Formula  System  Theory  Remark  Result
(2,4-dimethylpentadienyl)(ethylcyclopentadienyl)ruthenium adsorbed on 4H-SiC(0001), with one OH on each top Si atom  coverage 1.02 per nm², intact  r2SCAN+rVV10  not checked against measurements; an idealized termination  E_ad (negative values indicate attraction to the surface) -0.77 eV
bond scission of adsorbed CHCHCHCHCC that gives CCHCHCHCC* and H* on copper (111)  -  r2SCAN+rVV10//rev-vdW-DF2  the same calculation in rev-vdW-DF2 missed its lab check  activation barrier relative to the adsorbed reactant 0.84 eV
a-InGaZnO4 (low density, 4.75 g/cc)  O atom (bonded to 2 In and 1 Zn at 1.82 to 2.12 Å), melt-quench model no. 7, without defects  LAK on r2SCAN geometries  such values missed their lab check; a learned potential made the glass; the sign means little, as η is near 1  ¹⁷O QCC (C_Q) -2.63 MHz
Nb/N co-doped SrTiO3 perovskite (1 Nb replacing Ti and 1 N replacing O per 8 f.u.)  most stable of the configurations tested, unstressed, P1 space group  PBEsol  not checked against measurements  lowest optical phonon frequency at q = 0 (40-atom cell, no non-analytic correction) 37 cm-1; maximum optical phonon frequency at Γ (40-atom cell, LO–TO splitting neglected) 918 cm-1